According to r²SCAN, RbSbO₂(110) surface [#15] (terminated by Rb over O) has a surface energy of 0.24 J m⁻².

According to r²SCAN+rVV10, a configurationally random alloy of InGaSe (In fraction 0.625) [#160] has an E_form of -0.65 eV per atom.

At the r²SCAN+U level, V₄O₃F₉(001) surface [#5] (terminated by a half-occupied layer of O over F) shows a surface energy of 0.80 J m⁻².

According to DD-RSH-CAM, interstitial O in Ca3(PO4)2 [R-3m] has a transition level ε(+/0) measured from the VBM of 2.50 eV, a transition level ε(+/0) measured down from the CBM of 7.05 eV, a transition level ε(0/2−) measured from the VBM of 4.73 eV and a transition level ε(0/2−) measured down from the CBM of 4.81 eV.

According to r²SCAN+rVV10 with HSE06 band edges, As on O's site in Sr4SbAsO [I4mm] (in the growth that favours it most) has an E_form (E_F at midgap) of 2.76 eV.

According to r²SCAN with HSE06 band edges, N on Se's site in Ag2PSe3 [P212121] (site 4a at 0.24 0.2 0.79) (remark: further charges may be stable) has a number of unpaired spins in charge state 0 of 1 and a number of unpaired spins in charge state -1 of 0.00.

According to r²SCAN, a configurationally random alloy of (Co₀.₂₅Fe₀.₇₅)₂B [#140] has an E_form of -0.23 eV per atom.

According to r²SCAN, Ta₅S₈(101̄1) surface [#194] (terminated by 2 S over 4 Ta and, on the other side, terminated by 2 S over Ta, 2 S, 2 S and 4 Ta) has a surface energy averaged over both terminations of 1.30 J m⁻² and a directionally averaged mean tensile surface stress f of 0.9 N/m.

At the r²SCAN+rVV10 level, potassium bromoplatinite(100) surface [#123] (terminated by a half-occupied layer of K over 2 Br) shows a Δz of surface K (positive away from the slab center) of -0.63 Å.

At the r²SCAN with HSE06 band edges level, Si on Cu's site in Y3CuSiS7 [P63] (remark: further charges may be stable) shows an emission FWHM at 300 K for hole capture in charge state +1 of 0.36 eV.

According to HSE06, ordered Cd₀.₇₅Zn₀.₂₅Cl₂ [#166] has a computed monolayer band gap of 5.52 eV.

According to HSE06, barium gadolinium niobate(001) surface [#87] (terminated by GdNbO₄ over O, from the bulk band edges) has an E_vac − E_CBM of 1.53 eV.

According to r²SCAN+rVV10, the (101) surface of In4GeSb2Te [I-42m] (ending in half a plane of Te over In, from the bulk band edges) has an E_vac − E_CBM of 4.80 eV.

According to r²SCAN+rVV10 with HSE06 band edges, a thulium atom occupying a zinc lattice site in chalcopyrite ZnSiSb₂ (growth conditions most conducive to defect formation) has an E_form (E_F at midgap) of 2.68 eV.

According to r²SCAN, Na₂ZnV₂O₇(001) surface [#113] (terminated by 2 Na over 2 O) has a Δz of surface Na (positive away from the slab center) of -0.55 Å.

At the HSE06 level, Mg on Hf's site next to interstitial Li in monoclinic HfO2 [P21/c] (remark: the host may rearrange around Mg_Hf–Li_i(+1); shallow levels aren't counted) shows a highest thermodynamically stable charge state of 1 e.

At the r²SCAN level, La₉Ru₄In₅(110) surface [#139] (terminated by In over 2 Ru) shows a WF of 3.57 eV.

According to r²SCAN+rVV10 with HSE06 band edges, an indium interstitial in ordered In₀.₇₅Al₀.₂₅Sb [#121] (growth conditions most conducive to defect formation) (remark: further charges may be stable) has an E_form (E_F at midgap) of 1.82 eV.

According to r²SCAN, a configurationally random alloy of TiPt₀.₇₅Ir₂.₂₅ [#221] has a mean Ti–Pt NN distance of 2.75 Å, a mean Ti–Ir NN distance of 2.73 Å, a mean separation between nearest-neighbor platinum atoms of 2.75 Å, a mean Pt–Ir NN distance of 2.74 Å and a mean separation between nearest-neighbor iridium atoms of 2.73 Å.

At the r²SCAN with HSE06 band edges level, a nitrogen interstitial in ordered Ga₀.₂₅Al₀.₇₅N [#215] (remark: further charges may be stable) shows a number of unpaired spins in charge state +3 of 0.00, a number of unpaired spins in charge state +2 of 1, a number of unpaired spins in charge state +1 of 2, a number of unpaired spins in charge state 0 of 1 and a number of unpaired spins in charge state -1 of 0.00.

According to r²SCAN+U, the (2-1-12) surface of SrMoAsO6 [P312] (ending in O over O, O and SrMoAs, from the bulk band edges) has an E_vac − E_CBM of 4.09 eV.

According to r²SCAN+rVV10 with HSE06 band edges, Zr on Sc's site in ScOCl [Pmmn] has a transition level ε(+/0) measured from the VBM of 4.81 eV, a transition level ε(+/0) measured down from the CBM of 1.19 eV, a transition level ε(0/−) measured from the VBM of 5.37 eV, a transition level ε(0/−) measured down from the CBM of 0.63 eV, a transition level ε(−/2−) measured from the VBM of 5.79 eV and a transition level ε(−/2−) measured down from the CBM of 0.21 eV.

At the r²SCAN with HSE06 band edges level, a missing yttrium atom in yttrium cyanamide [#12] (Δμ from equilibrium with the host's decomposition products) (remark: further charges may be stable) shows an E_f(q = +1, E_F = E_VBM) of 9.24 eV, an E_f(q = -1, E_F = E_VBM) of 9.04 eV, an E_f(q = -2, E_F = E_VBM) of 9.45 eV and an E_f(q = -3, E_F = E_VBM) of 11.29 eV.

According to HSE06, a defect pair of a substitutional aluminum impurity and a carbon interstitial in cubic diamond (carbon) (remark: Al_C–C_i(+2) has rearranged away from the named sites) has a metastable transition level ε(2+/+) measured from the VBM of 1.34 eV and a metastable transition level ε(2+/+) measured down from the CBM of 3.97 eV.